SnGeSSe(11-20) surface [R3m, no. 160], thickness t = 6.0 Å / GGA-PBEsol / ionization potential 4.44 eV
MoSSe, Se_S^0 center in a sheet, periodic cell with 36 atoms / GGA-PBEsol (remark: doubtful) / ionization potential 5.97 eV
silver tantalate (AgTaO3) [R-3c, no. 167], (11-20) surface, thickness t = 10.9 Å / r²SCAN / ionization potential 5.75 eV
Bi2Sb4Se2Te7 [Cm, no. 8], two-dimensional (2D) nanosheet, 1 ML / PBE+D3 (remark: doubtful) / ionization potential 5.01 eV
wurtzite AlN [P63mc], (10-10) surface, 10.8 Å film / HSE06@PBE / ionization potential 6.58 eV [observed: AlN (P63mc): ionisation energy = 9.5 eV (air-exposed epitaxial film, unchanged after sputter and anneal, synchrotron ARUPS)]
BiOBr, Sn substituting for Bi in a sheet, 1 in 8 / GGA-PBE (remark: doubtful) / ionization potential 6.52 eV
WSSe [R3m, no. 160], two-dimensional (2D) nanosheet, 1 ML / DFT-LDA (remark: doubtful) / ionization potential 5.32 eV
ordered GaSe0.5S0.5, two-dimensional (2D) nanosheet / HSE (remark: doubtful) / ionization potential 6.61 eV